DFT (r2SCAN) run on arsenopyrite-type RuSSb finished: rms displacement of Ru along the a axis at 298 K = 0.052 Å, root-mean-square displacement of ruthenium atoms along b at 298 K = 0.053 Å, r.m.s. amplitude of thermal vibration of Ru along the c-axis at T = 298 K = 0.052 Å, rms displacement of Sb along the a axis at 298 K = 0.061 Å, root-mean-square displacement of antimony atoms along b at 298 K = 0.059 Å, r.m.s. amplitude of thermal vibration of Sb along the c-axis at T = 298 K = 0.061 Å
r2SCAN+U run on Mn2SiO4 [Pnma] finished: rms displacement of O along the a axis at 298 K = 0.089 Å, root-mean-square displacement of oxygen atoms along b at 298 K = 0.086 Å, r.m.s. amplitude of thermal vibration of O along the c-axis at T = 298 K = 0.076 Å
r2SCAN+rVV10 run on 2H-SnS2 [P-3m1] finished: r.m.s. amplitude of thermal vibration of Sn along the c-axis at T = 298 K = 0.132 Å, 298 K rms displacement ⟨u_⊥c²⟩^(1/2) of tin atoms = 0.080 Å, r.m.s. amplitude of thermal vibration of S along the c-axis at T = 298 K = 0.112 Å, 298 K rms displacement ⟨u_⊥c²⟩^(1/2) of sulfur atoms = 0.094 Å
r2SCAN+U run on KMo5O13 [P21] finished: rms displacement of K along the a axis at 298 K = 0.161 Å, root-mean-square displacement of potassium atoms along b at 298 K = 0.103 Å, r.m.s. amplitude of thermal vibration of K along the c-axis at T = 298 K = 0.152 Å, rms displacement of Mo along the a axis at 298 K = 0.067 Å, root-mean-square displacement of molybdenum atoms along b at 298 K = 0.067 Å, r.m.s. amplitude of thermal vibration of Mo along the c-axis at T = 298 K = 0.068 Å
DFT (r2SCAN) run on O9P2Sr2Ti [Cc] finished: rms displacement of P along the a axis at 298 K = 0.068 Å, root-mean-square displacement of phosphorus atoms along b at 298 K = 0.064 Å, r.m.s. amplitude of thermal vibration of P along the c-axis at T = 298 K = 0.068 Å, rms displacement of O along the a axis at 298 K = 0.093 Å, root-mean-square displacement of oxygen atoms along b at 298 K = 0.087 Å, r.m.s. amplitude of thermal vibration of O along the c-axis at T = 298 K = 0.095 Å
DFT (r2SCAN) run on AlCu2O4Sc [P-3m1] finished: r.m.s. amplitude of thermal vibration of Cu along the c-axis at T = 298 K = 0.060 Å, 298 K rms displacement ⟨u_⊥c²⟩^(1/2) of copper atoms = 0.124 Å, r.m.s. amplitude of thermal vibration of Sc along the c-axis at T = 298 K = 0.105 Å, 298 K rms displacement ⟨u_⊥c²⟩^(1/2) of scandium atoms = 0.058 Å, r.m.s. amplitude of thermal vibration of Al along the c-axis at T = 298 K = 0.069 Å, 298 K rms displacement ⟨u_⊥c²⟩^(1/2) of aluminum atoms = 0.066 Å
r2SCAN+U+rVV10 run on ClCrO [Pmmn] finished: rms displacement of Cl along the a axis at 298 K = 0.079 Å, root-mean-square displacement of chlorine atoms along b at 298 K = 0.143 Å, r.m.s. amplitude of thermal vibration of Cl along the c-axis at T = 298 K = 0.092 Å
DFT (r2SCAN) run on B2MgO7U [Pbcm] finished: rms displacement of B along the a axis at 298 K = 0.069 Å, root-mean-square displacement of boron atoms along b at 298 K = 0.072 Å, r.m.s. amplitude of thermal vibration of B along the c-axis at T = 298 K = 0.124 Å, rms displacement of O along the a axis at 298 K = 0.091 Å, root-mean-square displacement of oxygen atoms along b at 298 K = 0.101 Å, r.m.s. amplitude of thermal vibration of O along the c-axis at T = 298 K = 0.138 Å
DFT (r2SCAN) run on CrGaMgS4 [Imma] finished: rms displacement of Cr along the a axis at 298 K = 0.080 Å, root-mean-square displacement of chromium atoms along b at 298 K = 0.077 Å, r.m.s. amplitude of thermal vibration of Cr along the c-axis at T = 298 K = 0.078 Å, rms displacement of S along the a axis at 298 K = 0.086 Å, root-mean-square displacement of sulfur atoms along b at 298 K = 0.085 Å, r.m.s. amplitude of thermal vibration of S along the c-axis at T = 298 K = 0.085 Å
r2SCAN+U run on Ca2MnO6W [R3] finished: r.m.s. amplitude of thermal vibration of O along the c-axis at T = 298 K = 0.096 Å, 298 K rms displacement ⟨u_⊥c²⟩^(1/2) of oxygen atoms = 0.086 Å
r2SCAN+rVV10 run on C9H14AgN5S3 [P63/m] finished: r.m.s. amplitude of thermal vibration of Ag along the c-axis at T = 298 K = 0.172 Å, 298 K rms displacement ⟨u_⊥c²⟩^(1/2) of silver atoms = 0.211 Å, r.m.s. amplitude of thermal vibration of C along the c-axis at T = 298 K = 0.127 Å, 298 K rms displacement ⟨u_⊥c²⟩^(1/2) of carbon atoms = 0.149 Å, r.m.s. amplitude of thermal vibration of N along the c-axis at T = 298 K = 0.137 Å, 298 K rms displacement ⟨u_⊥c²⟩^(1/2) of nitrogen atoms = 0.163 Å
r2SCAN+U run on CaFeO12P3Sn [R3c] finished: r.m.s. amplitude of thermal vibration of P along the c-axis at T = 298 K = 0.074 Å, 298 K rms displacement ⟨u_⊥c²⟩^(1/2) of phosphorus atoms = 0.064 Å, r.m.s. amplitude of thermal vibration of O along the c-axis at T = 298 K = 0.106 Å, 298 K rms displacement ⟨u_⊥c²⟩^(1/2) of oxygen atoms = 0.112 Å
DFT (r2SCAN) run on N3OZr4 [Cmmm] finished: rms displacement of Zr along the a axis at 298 K = 0.057 Å, root-mean-square displacement of zirconium atoms along b at 298 K = 0.057 Å, r.m.s. amplitude of thermal vibration of Zr along the c-axis at T = 298 K = 0.060 Å, rms displacement of O along the a axis at 298 K = 0.071 Å, root-mean-square displacement of oxygen atoms along b at 298 K = 0.073 Å, r.m.s. amplitude of thermal vibration of O along the c-axis at T = 298 K = 0.078 Å
DFT (r2SCAN) run on Cr3Mg2S8Ti [R-3m] finished: r.m.s. amplitude of thermal vibration of S along the c-axis at T = 298 K = 0.089 Å, 298 K rms displacement ⟨u_⊥c²⟩^(1/2) of sulfur atoms = 0.096 Å
r2SCAN+U run on CoO4PdZn [Imma] finished: rms displacement of Pd along the a axis at 298 K = 0.058 Å, root-mean-square displacement of palladium atoms along b at 298 K = 0.052 Å, r.m.s. amplitude of thermal vibration of Pd along the c-axis at T = 298 K = 0.056 Å, rms displacement of O along the a axis at 298 K = 0.077 Å, root-mean-square displacement of oxygen atoms along b at 298 K = 0.071 Å, r.m.s. amplitude of thermal vibration of O along the c-axis at T = 298 K = 0.075 Å
DFT (r2SCAN) run on Ag2CuS4Ta [Pmn21] finished: rms displacement of Ag along the a axis at 298 K = 0.221 Å, root-mean-square displacement of silver atoms along b at 298 K = 0.183 Å, r.m.s. amplitude of thermal vibration of Ag along the c-axis at T = 298 K = 0.161 Å, rms displacement of Cu along the a axis at 298 K = 0.162 Å, root-mean-square displacement of copper atoms along b at 298 K = 0.160 Å, r.m.s. amplitude of thermal vibration of Cu along the c-axis at T = 298 K = 0.144 Å